DFT results

Crystal	Symmetry	Case	Functional	Remark	Result
AlB2-type YB2	P6/mmm	Rh substituting for Y, 1 in 8	PBEsol	-	density of states N(E) averaged over approximately EF ± 0.4 eV 0.269 states/eV per atom
PdTa₃	No. 223	-	r2SCAN+SOC	-	density of states N(E) averaged over approximately EF ± 0.4 eV 0.940 states/eV per atom
HfSbTe	C2/m	neutral Hf vacancy, 30-atom cell	MS1	-	density of states N(E) averaged over approximately EF ± 0.4 eV 0.336 states/eV per atom
NbHf₂SiC₄	No. 26	neutral hafnium vacancy (site 1 of 2), 32-atom cell	SCAN	doubtful: the average over energy may be far from the value at the Fermi level itself, and can even change the other way	density of states N(E) averaged over approximately EF ± 0.4 eV 0.189 states/eV per atom
Nb₉Te₁₆Se₂	No. 8	middle pair	vdW-DF2	-	density of states N(E) averaged over approximately EF ± 0.4 eV 0.500 states/eV per atom
Ir₃HfCa₂	No. 194	neutral calcium vacancy, 36-atom cell	HSE06	-	density of states N(E) averaged over approximately EF ± 0.4 eV 0.441 states/eV per atom
Rh₃Ru	No. 221	-	LDA	-	density of states N(E) averaged over approximately EF ± 0.4 eV 1.205 states/eV per atom
Mn₂K₃O₈	No. 166	neutral oxygen vacancy (2-fold site), 26-atom cell	BEEF-vdW	-	density of states N(E) averaged over approximately EF ± 0.4 eV 0.461 states/eV per atom; spin polarisation in the vicinity of the Fermi level 73.73 %; cell spin magnetic moment 4 μ_B; maximum spin magnetic moment on a single atom 1.991 μ_B